DFT results

With DFT (PBEsol), we obtain for Al₇P₂As₂Sb₃ (space group I4̄m2, No. 119) a lowest q = 0 optical phonon frequency ν_opt (minus sign if imaginary) of 46.38 1/cm.
Calculations on InTe (space group Fm-3m) (+2.4% biaxial strain in the (111) plane, other dimensions held) with HSE06 hybrid DFT yield a lowest q = 0 optical phonon frequency ν_opt (minus sign if imaginary) of 61.76 1/cm.
Calculations on MgZn2Cd3Se3Te3 (space group Cm) with PET-MAD-S 1.6 (machine-learned potential) yield a bulk modulus B of 43 GPa.
With GAM, we obtain for B₃N₂P (space group I4̄m2, No. 119) a bulk modulus B of 253 GPa.